First-principles data

Task: estimate the optB88-vdW//rev-vdW-DF2 result for cyclo[C(CHCH)CHCHCHCH] adsorbed on Rh(111) (remark: the same calculation in rev-vdW-DF2 missed its lab check).
Answer: ΔE_form (ref. CH4(g) and H2(g)) 5.70 eV

Q: What does HSE06 (relaxed in HSE06) give for F_i in amorphous InGaZnO4 generated with a cooling rate of 270 K/ps (fluoride site in the -1 state, F–cation distances 2.02 Å (Ga) and 2.32 Å (In), EF at the CB edge, ref. ½F2) (remark: a learned potential made the glass; not checked against measurements; one site in one model)?
A: The energy of formation for charge state -1 is -3.04 eV.

Q: What does optB88-vdW//rev-vdW-DF2 give for Mo(321) with adsorbed CH3C(C)N (remark: the same calculation in rev-vdW-DF2 missed its lab check)?
A: The ΔE_form with CH4, NH3 and H2 gases as the energy reference is 1.53 eV.

Task: estimate the rev-vdW-DF2 result for CH3C(CH)CH2 adsorbed on Ru(10-15) (remark: this method missed its lab check).
Answer: ΔE_form (ref. CH4(g) and H2(g)) 2.23 eV

Task: estimate the HSE06 result for V_O near the m-HfO2(001)/a-SiO2 interface (4.6 Å into the amorphous SiO2 from interface 2, at a site bonded to 2 Si, Fermi level at the VBM of monoclinic HfO2, against O2 molecules) (remark: one site in one model; not checked against measurements).
Answer: formation energy for a defect charge of +1 4.07 eV and formation energy for a defect charge of 0 5.16 eV

Task: estimate the RPBE//rev-vdW-DF2 result for cyclo[CH2CHCHCHCHCH] adsorbed on Al-terminated γ-TiAl(110) (remark: the same calculation in rev-vdW-DF2 missed its lab check).
Answer: ΔE_form (ref. CH4(g) and H2(g)) 7.75 eV

Q: What does rev-vdW-DF2 give for SiH3SiH2 on Si-terminated TiSi(210) (b < c < a setting) (remark: this method missed its lab check)?
A: The ΔE_form (ref. SiH4(g) and H2(g)) is -1.88 eV.